Calculated properties

| Crystal | Symmetry | Case | Method | Remark | ε⊥ (normal to the (001) plane) [%] |
|---|---|---|---|---|---|
| half-Heusler DyPtBi | - | (001) in-plane biaxial strain of -1% | DFT-PBE | doubtful: the cells may be in different spin or electronic states, so their differences needn't come from the stated change | 1.210 |
| PtCoB2 | I-4m2 | +0.5% biaxial strain in the (001) plane | DFT-PBE | - | -0.593 |
| BaSrZr2O6 | P4/mmm | (001) in-plane biaxial strain of +1.5% | DFT-PBE | - | -0.722 |
| InNaO | P4/mmm | (001) in-plane biaxial strain of -0.5% | DFT-PBEsol | - | 0.103 |
| Sr3ZrTi2O9 | P4/mmm | (001) in-plane biaxial strain of +2.4% | DFT-PBE | - | -1.196 |
| WNi | P4/mmm | (001) in-plane biaxial strain of -1.2% | DFT-PBEsol | - | 1.579 |
| D022 VPd3 | I4/mmm | (001) in-plane biaxial strain of -2.4% | DFT-PBEsol | - | 2.972 |
| Nb3MoCo12 | P4/mmm | (001) in-plane biaxial strain of -1% | DFT-PBE | - | 0.909 |
| Ba2SnTiO6 | P4/mmm | (001) in-plane biaxial strain of +1.5% | DFT-PBE | - | -0.999 |
| Pb2TiSnO6 | P4mm | +2% biaxial strain in the (001) plane | DFT-PBEsol | - | -2.167 |
| Cs4LiFeBr8 | P4/mmm | (001) in-plane biaxial strain of +4.5% | DFT-PBEsol | - | -3.518 |
| alpha-Zn3P2 | P42/nmc | -1.6% biaxial strain in the (001) plane | DFT-PBE | - | 1.446 |
| HfZrGe2O8 | I-4 | (001) in-plane biaxial strain of +2% | DFT-PBE | - | -1.642 |
| TiHfCN | P4/mmm | (001) in-plane biaxial strain of -2% | DFT-PBEsol | - | 0.776 |
| WTiO4 | P-421m | (001) in-plane biaxial strain of +4.5% | DFT-PBEsol | - | -3.705 |
| Sr2TiNbO6 | P4/mmm | -2% biaxial strain in the (001) plane | DFT-PBE | - | 1.214 |
| WGeSi | I4mm | +1% biaxial strain in the (001) plane | DFT-PBE | - | -0.406 |
| YBaCuFeO5 | P4mm | (001) in-plane biaxial strain of -1.2% | DFT-PBEsol | - | 1.515 |
| Fe9PtPd2 | P4/mmm | +1% biaxial strain in the (001) plane | DFT-PBEsol | - | -1.807 |
| chalcopyrite copper aluminium diselenide | - | (001) in-plane biaxial strain of +1.5% | DFT-PBEsol | - | -1.898 |
| Al4AsSb3 | I-42m | -2.4% biaxial strain in the (001) plane | DFT-PBEsol | - | 2.384 |
| Ba2ScNbO6 | P4/mmm | (001) in-plane biaxial strain of -1% | DFT-PBEsol | - | 0.642 |
| RuNiAl2 | P4/mmm | +1.5% biaxial strain in the (001) plane | DFT-PBE | - | -1.063 |
| HfZrSiGeO8 | I-4m2 | (001) in-plane biaxial strain of +1.2% | DFT-PBE | - | -0.736 |
| Ti7C3N4 | I4mm | (001) in-plane biaxial strain of +1% | DFT-PBEsol | - | -0.426 |
| BaPd2Sb2 | P4/mmm | -2% biaxial strain in the (001) plane | DFT-PBEsol | - | 2.184 |
| In5P4As | I-4m2 | -0.75% biaxial strain in the (001) plane | DFT-PBE | - | 0.786 |
| InLiO | P4/mmm | (001) in-plane biaxial strain of -1.5% | DFT-PBEsol | - | 0.287 |
| K2MnF4 | I4/mmm | +1% biaxial strain in the (001) plane | DFT-PBEsol | - | -0.746 |
| La3FeAl2O9 | P4/mmm | (001) in-plane biaxial strain of -2% | DFT-PBEsol | - | 1.497 |
| CdHgBr2I2 | P-4m2 | -3% biaxial strain in the (001) plane | PBE+D3(BJ) | - | 4.404 |
| CsKY2Cd2N4 | I-42m | -0.8% biaxial strain in the (001) plane | DFT-PBEsol | - | 0.304 |